Calculated properties

crystal, space group, theory, remark, top zone-centre optical mode [cm^-1]
InNiY, "C2/m, No. 12", PBEsol, without LO-TO splitting, 216
Sn3MgN4, "Pm-3m, No. 221", vdW-DF-cx, without LO-TO splitting, 403
TiLa2N2S2, "I4/mmm, No. 139", PET-OMAD-S (machine-learned potential), without LO-TO splitting, 418
AlCr7, "I4/mmm, No. 139", r2SCAN, "doubtful: the cells may be in different spin or electronic states, so their differences needn't come from the stated change; without LO-TO splitting", 412